With ωB97M-V/SMD//B3LYP-D4, we obtain for Ti silicate Ti-O scission by H2O2(aq) (cluster model Ti(OH)3-OSi(OH)3, no O-O scission) (3 additional explicit water molecules, 1 M etchant, pathway in which the metal first binds the incoming group) (remark: this method missed its lab check; includes the metal's uptake of water; the metal may hold too few waters; forms with a further bridge, which can be much lower, were left out) an E_rel(Int3) vs. separated reactants, bond unbroken, new non-aqua group on the metal of -118.9 kJ mol⁻¹, an electronic energy of the fourth transition state (hydrogen transfer) relative to the isolated reactants of -62.6 kJ mol⁻¹, an electronic energy of the fourth intermediate relative to the separated reactants (with the bond whole and a new group other than water on the metal) of -86.0 kJ/mol, an electronic energy ΔE of transition state 5 (Ti–O scission) with respect to the free reactants of -78.9 kJ mol⁻¹ and an electronic energy of the product complex relative to the isolated reactants of -92.5 kJ mol⁻¹.

Calculations on an H atom (neighbours Ga at 1.61 Å (which has 3 O), Zn at 2.03 Å (4 O); nearest O at 2.51 and 2.53 Å) at an O vacancy holding one H (charge +1; as H on metal; the missing O was bonded to 2 Ga and 1 Zn; nearest metals Ga at 1.7 Å, Ga at 1.7 Å, Zn at 2.6 Å, Ga at 3.5 Å and Zn at 3.5 Å) in In-Ga-Zn oxide (amorphous, 2:3:1 metal atomic ratio) with r²SCAN (remark: such values missed their lab check, which had only other elements; a learned potential made the glass; includes a lasting rearrangement of the glass) yield an electric quadrupole coupling constant C_Q of the ²H nucleus of 0.066 MHz and a η (EFG) of 0.12.

Calculations on an In atom (neighbours O at 2.10, 2.12, 2.15, 2.18 and 2.23 Å; nearest metal In at 3.04 Å; 2.2 Å from the defect) at an O vacancy with one H 3.6 Å away (charge 0; as H on metal; the missing O was bonded to 4 In; the metals nearest to the vacant site are In at 2.0 Å, In at 2.2 Å, In at 2.4 Å, In at 2.5 Å and In at 3.5 Å) in indium zinc oxide (amorphous, 5 In per 1 Zn) with r²SCAN (remark: not checked against measurements; a learned potential made the glass; it may ionize in a larger cell; this method's Ga and In couplings were 30 to 70% too small in two measured radicals; the isotropic part lacks core polarization; this form is never the stable one in HSE06) yield an A_iso(¹¹⁵In) of 765 MHz, a smallest-magnitude eigenvalue of the In-115 hyperfine matrix of 732 MHz, a principal value of A(¹¹⁵In) with the second-largest magnitude of 732 MHz and a strongest principal hyperfine coupling to the indium-115 nucleus of 833 MHz.

With r²SCAN, we obtain for near-interface N_O plus H in an a-Al2O3/a-InGaZnO4 stack (6.6 Å into the a-InGaZnO4 from interface 2) (remark: one site in one model; one charge is only metastable; the glass itself may hold the carrier; includes a wider rearrangement of the stack; its depth differs with its charge; the same calculation in HSE06 missed its lab check) a (+2/+1) charge transition level above the a-InGaZnO4 VBM of 1.53 eV.

With GGA-PBEsol, we obtain for the band of the S-H stretch of hydrogen-bonded SH2 bonded to Zn (the higher in wavenumber of 2 such; one mode per cell) at the reacting site before the step S-H* + MoO2Cl2 → S-MoO2Cl* + HCl on zincblende ZnS(110) surface with one H2S adsorbed per surface Zn atom and 1/3 of the molecules dissociated to SH + H (1.2 nm² per periodic cell) (remark: not checked against measurements; rough, from few k-points) an absolute IR intensity A per cell (E ∥ surface, both directions summed) of 2000 km/mol.

With r²SCAN, we obtain for nitrogen interstitial at the 30° Shockley partial in C (carbon) in Fd-3m (Burgers vector 1/6⟨112⟩, line along ⟨110⟩, glide plane (111), core structure: glide set, with its core atoms paired along the line, one defect per 10.1 Å of line) a nearest-neighbour distance of N in the bulk, charge state 0 of 1.27 Å, a Löwdin charge of N in the bulk, charge state 0 of -0.24 e, a Hirshfeld μ(N), bulk site, charge state 0 of 0.06 μ_B and a relaxation volume Ω_rel in the bulk for charge state 0 of 10.1 Å^3.

With B3LYP-D4/C-PCM, we obtain for the aqueous cleavage of the Si-F bond of Si(OH)3-F by acid hydrolysis with H3O⁺ (2 further explicit waters, etchant at 1 mol/L, associative path) (remark: this method missed its lab check; probably too high, as the hydronium must stay beside the bond) an increase in Gibbs energy at 25 °C across the pair of points setting the barrier in ωB97M-V of 89.8 kJ mol⁻¹.

With HISS, we obtain for one F atom replacing one O atom in a-InGaZnO4 (oxygen site, original nearest neighbors: Ga 1.82 Å, Zn 2.01 Å, In 2.11 Å) (remark: a learned potential made the glass; not checked against measurements; one site in one model; one of its charges may have a lower form; the ion has left its site, so it's more like an interstitial near a neutral vacancy; includes a lasting rearrangement of the glass) a (+/−) thermodynamic transition level below the conduction band edge of -0.18 eV.